Simulation summary

* Al/Cu-terminated θ-CuAl2(101) slab with adsorbed C2H5, 1.41 nm² cell: optB88-vdW//rev-vdW-DF2 (remark: not checked against measurements) mean energy of formation per adsorbate from CH4(g) and H2(g) at 0.7 per nm² 0.90 eV, mean energy of formation per adsorbate from CH4(g) and H2(g) at 2.1 per nm² 0.88 eV, mean energy of formation per adsorbate from CH4(g) and H2(g) at 3.6 per nm² 0.89 eV, mean energy of formation per adsorbate from CH4(g) and H2(g) at 4.3 per nm² 0.89 eV, mean energy of formation per adsorbate from CH4(g) and H2(g) at 5.0 per nm² 0.95 eV, mean energy of formation per adsorbate from CH4(g) and H2(g) at 6.4 per nm² 1.06 eV
* adlayer of iPr-amd on Al-terminated NiAl(100), 1.49 nm² cell, iPr-amd: N,N'-diisopropylacetamidinate: RPBE//rev-vdW-DF2 (remark: not checked against measurements; a forced packing, past saturation) average formation energy per adsorbate at a coverage of 2.7 nm⁻², relative to gas-phase CH4, NH3 and H2 10.43 eV
* NH/η2-CuAl(001) (Al/Cu-terminated, b < c < a setting), 1.23 nm² cell: r2SCAN+rVV10//rev-vdW-DF2 (remark: not checked against measurements; the surface itself rearranges; lies above a mixture of thinner and denser layers in rev-vdW-DF2) mean energy of formation per adsorbate from NH3(g) and H2(g) at 2.4 per nm² -0.45 eV, mean energy of formation per adsorbate from NH3(g) and H2(g) at 4.1 per nm² -0.56 eV, mean energy of formation per adsorbate from NH3(g) and H2(g) at 6.5 per nm² -0.66 eV
* adsorbed CH3CH(CH2)CH3 layer on ZrAl3(110) (D0₂₃ structure, Al-terminated), 1.47 nm² cell: r2SCAN+rVV10//rev-vdW-DF2 (remark: not checked against measurements) mean energy of formation per adsorbate from CH4(g) and H2(g) at 0.7 per nm² 2.32 eV, mean energy of formation per adsorbate from CH4(g) and H2(g) at 1.4 per nm² 2.34 eV, mean energy of formation per adsorbate from CH4(g) and H2(g) at 2.0 per nm² 2.29 eV, mean energy of formation per adsorbate from CH4(g) and H2(g) at 2.7 per nm² 2.30 eV, mean energy of formation per adsorbate from CH4(g) and H2(g) at 3.4 per nm² 2.33 eV, mean energy of formation per adsorbate from CH4(g) and H2(g) at 4.1 per nm² 2.33 eV
* an adlayer of acac on Rh(100), 1.16 nm² cell, acac: acetylacetonate: RPBE//rev-vdW-DF2 (remark: not checked against measurements; a forced packing, past saturation) average formation energy per adsorbate at a coverage of 5.2 nm⁻², relative to gas-phase CH4, H2O and H2 8.08 eV
* CH3C overlayer on Ir(100), 1.19 nm² cell: optB88-vdW//rev-vdW-DF2 (remark: a forced packing, past saturation) mean energy of formation per adsorbate from CH4(g) and H2(g) at 10.9 per nm² 1.64 eV
* layer of O adatoms on the (110) surface of RuAl with mixed Al-Ru termination, 1.01 nm² cell: rev-vdW-DF2 (remark: not checked against measurements; the surface itself rearranges; lies above a mixture of thinner and denser layers in rev-vdW-DF2; may be far too high, as forms that rebuild the surface were set aside) integral formation energy per adsorbate at 13.8 nm⁻², referred to gaseous O2 -2.97 eV
* adsorbate layer of CH3CH(CH2)CH3 on Ni2Al3(10-11) with Al termination, 1.21 nm² cell: rev-vdW-DF2 (remark: not checked against measurements) mean energy of formation per adsorbate from CH4(g) and H2(g) at 0.8 per nm² 1.55 eV, mean energy of formation per adsorbate from CH4(g) and H2(g) at 1.7 per nm² 1.53 eV, mean energy of formation per adsorbate from CH4(g) and H2(g) at 2.5 per nm² 1.57 eV, mean energy of formation per adsorbate from CH4(g) and H2(g) at 3.3 per nm² 1.59 eV, mean energy of formation per adsorbate from CH4(g) and H2(g) at 4.1 per nm² 1.68 eV, mean energy of formation per adsorbate from CH4(g) and H2(g) at 5.0 per nm² 2.01 eV
* adlayer of atomic Ni on Ni/Si-terminated NiSi(010) (axes b < a < c), 1.16 nm² cell: r2SCAN+rVV10//rev-vdW-DF2 (remark: not checked against measurements) E_f per adsorbate at 0.9 nm⁻² (average, referenced to bulk Ni) -0.46 eV
* adlayer of CoCp on Co/Si-terminated CoSi2(110), 1.62 nm² cell: optB88-vdW//rev-vdW-DF2 (remark: not checked against measurements) average formation energy per adsorbate at a coverage of 0.6 nm⁻², relative to bulk Co and gas-phase CH4 and H2 4.24 eV, average formation energy per adsorbate at a coverage of 1.2 nm⁻², relative to bulk Co and gas-phase CH4 and H2 4.22 eV, average formation energy per adsorbate at a coverage of 1.9 nm⁻², relative to bulk Co and gas-phase CH4 and H2 4.23 eV, average formation energy per adsorbate at a coverage of 2.5 nm⁻², relative to bulk Co and gas-phase CH4 and H2 4.21 eV, average formation energy per adsorbate at a coverage of 3.1 nm⁻², relative to bulk Co and gas-phase CH4 and H2 4.64 eV, average formation energy per adsorbate at a coverage of 3.7 nm⁻², relative to bulk Co and gas-phase CH4 and H2 4.88 eV